DFT results

C10H12IN3O6S (P21/m) was studied in r2SCAN+rVV10, where its electrons per atom (filled shells, C 2p) equals 2.5, its band centre from the valence band top (filled shells, C 2p) equals -5.40 eV, its electrons per atom (filled shells, H 1s) equals 0.5, its band centre from the valence band top (filled shells, H 1s) equals -7.05 eV, its electrons per atom (filled shells, O 2p) equals 4.8 and its band centre from the valence band top (filled shells, O 2p) equals -3.45 eV.
Bi2PdSr4Sb2 (C2/m, No. 12) was studied in r2SCAN+rVV10, where its electrons per atom (filled shells, Sb 5s) equals 1.8, its band centre from the Fermi level (filled shells, Sb 5s) equals -8.98 eV, its electrons per atom (filled shells, Sb 5p) equals 4.6 and its band centre from the Fermi level (filled shells, Sb 5p) equals -1.99 eV.
InMgKCl4 (P2_1/m, No. 11) was studied in r2SCAN+rVV10, where its electrons per atom (filled shells, K 3p) equals 6.0, its band centre from the valence band top (filled shells, K 3p) equals -12.33 eV, its electrons per atom (filled shells, In 5s) equals 2.0, its band centre from the valence band top (filled shells, In 5s) equals -1.67 eV, its electrons per atom (filled shells, In 5p) equals 0.7 and its electrons per atom (filled shells, Cl 3p) equals 5.7.
Within r2SCAN, In7Ag4Ba3 (C2/m, No. 12) is found to have an electrons per atom (filled shells, In 5p) of 2.4 and a band centre from the Fermi level (filled shells, In 5p) of -2.40 eV.
InPd7Te2 (I4/mmm, No. 139) was studied in r2SCAN, where its electrons per atom (filled shells, Te 5s) equals 1.7, its band centre from the Fermi level (filled shells, Te 5s) equals -12.83 eV, its electrons per atom (filled shells, Te 5p) equals 4.1 and its band centre from the Fermi level (filled shells, Te 5p) equals -4.81 eV.
Bi4MnFe3O12 (P1) was studied in r2SCAN+U, where its electrons per atom (filled shells, Fe 3d) equals 5.7, its band centre from the valence band top (filled shells, Fe 3d) equals -5.95 eV, its electrons per atom (filled shells, O 2p) equals 5.1 and its band centre from the valence band top (filled shells, O 2p) equals -3.11 eV.
MgCu3K2F12 (R-3m, No. 166) was studied in r2SCAN, where its electrons per atom (filled shells, K 3p) equals 6.0, its band centre from the Fermi level (filled shells, K 3p) equals -12.33 eV, its electrons per atom (filled shells, Cu 3d) equals 8.8, its band centre from the Fermi level (filled shells, Cu 3d) equals -3.98 eV, its electrons per atom (filled shells, F 2p) equals 5.7 and its band centre from the Fermi level (filled shells, F 2p) equals -3.90 eV.
Al3MnZr3Ge2 (P-62m, No. 189) was studied in r2SCAN, where its electrons per atom (filled shells, Ge 4s) equals 1.2, its band centre from the Fermi level (filled shells, Ge 4s) equals -9.85 eV, its electrons per atom (filled shells, Ge 4p) equals 3.1 and its band centre from the Fermi level (filled shells, Ge 4p) equals -3.80 eV.
TcK2Br2Cl4 (C2/m, No. 12) was studied in r2SCAN+rVV10, where its electrons per atom (filled shells, K 3p) equals 6.0, its band centre from the valence band top (filled shells, K 3p) equals -12.05 eV, its electrons per atom (filled shells, Tc 4d) equals 5.2, its band centre from the valence band top (filled shells, Tc 4d) equals -2.72 eV, its electrons per atom (filled shells, Br 4p) equals 5.4 and its band centre from the valence band top (filled shells, Br 4p) equals -1.53 eV.
CuNi2P2O8 (P2_1/c, No. 14) was studied in r2SCAN+U, where its electrons per atom (filled shells, Cu 3d) equals 9.2, its band centre from the valence band top (filled shells, Cu 3d) equals -1.77 eV, its electrons per atom (filled shells, Ni 3d) equals 8.2, its band centre from the valence band top (filled shells, Ni 3d) equals -2.79 eV, its electrons per atom (filled shells, P 3p) equals 1.0 and its band centre from the valence band top (filled shells, P 3p) equals -5.79 eV.
Within r2SCAN, VRb2O2F3 (Pnma, No. 62) is found to have an electrons per atom (filled shells, Rb 4p) of 6.0, a band centre from the valence band top (filled shells, Rb 4p) of -8.27 eV, an electrons per atom (filled shells, V 3d) of 2.9, a band centre from the valence band top (filled shells, V 3d) of -3.13 eV, an electrons per atom (filled shells, O 2p) of 4.7 and a band centre from the valence band top (filled shells, O 2p) of -1.74 eV.
ThNiIn (P-62m) was studied in r2SCAN, where its electrons per atom (filled shells, In 5s) equals 1.1, its band centre from the Fermi level (filled shells, In 5s) equals -5.94 eV, its electrons per atom (filled shells, In 5p) equals 2.2 and its band centre from the Fermi level (filled shells, In 5p) equals -2.47 eV.